DFT results

crystal & symmetry & case & method & formation energy from the elements [eV/atom] & observed \\
\hline
Cr3O2Cl2 & C2/m & - & r2SCAN+U+rVV10 & -1.5 & - \\
CsCu3Au6 & P-31m & - & GGA-PBE & 0.0 & - \\
BaSc3Sb2 & P4/nmm & - & GGA-PBE & -0.7 & - \\
Mg3Pt4Zn & P4/mmm & - & r²SCAN & -0.8 & - \\
KYTh3As5 & R3m & - & r²SCAN & -1.5 & - \\
LiSrF3 & Pm-3m & - & r²SCAN & -3.8 & - \\
EuSiF6 & R-3m & - & r²SCAN & -3.7 & - \\
Sr2MgZnF8 & Cm & - & r2SCAN+rVV10 & -3.7 & - \\
cesium fluorosilicate (Cs2SiF6) & Fm-3m & - & r²SCAN & -3.4 & formation enthalpy = -2801 kJ/mol, or -3.226 eV/atom (298 K) \\
Ag2WS4 & I-42m & - & r²SCAN & -0.4 & - \\
Pa2Ni8P & Amm2 & - & r²SCAN & -0.5 & - \\
Li2SiS3 & Cmc21 & - & r2SCAN+rVV10 & -1.2 & - \\
Hf2Pb2B & P-3m1 & - & r²SCAN & -0.3 & - \\
RhTaO4 & Cmmm & - & r²SCAN & -2.1 & - \\
Th2Ge2As & I4/mmm & - & r2SCAN+rVV10 & -1.0 & - \\
Tl5P3O10 & C2 & - & r2SCAN+rVV10 & -1.8 & - \\
YOs2RhB2 & Cmmm & NM calculation & r²SCAN & -0.5 & - \\
β-hafnium nitride iodide & - & - & rev-vdW-DF2 & -1.5 & - \\
Sr2MgTeO6 & C2/m & - & r²SCAN & -2.5 & - \\
BaPr3Ni4 & P2/c & NM calculation & r²SCAN & -0.1 & - \\
ThAlCN & P4/nmm & - & r2SCAN+rVV10 & -0.9 & - \\
LaYRu3Ir & P-3m1 & - & GGA-PBE & -0.3 & - \\
Hf2Sb & I4/mmm & - & r2SCAN+rVV10 & -0.5 & - \\
scandium tellurate (Sc2TeO6) & P321 & - & r²SCAN & -2.7 & - \\